At the DFT (r2SCAN) level, the Ag-Ga-Zn compound AgGaZn5 (P4/mmm) shows a volume of 16 Å³ per atom.

According to WC, the cesium palladium sulfide Cs2PdS2 (Immm) has a volume of 28 Å³ per atom.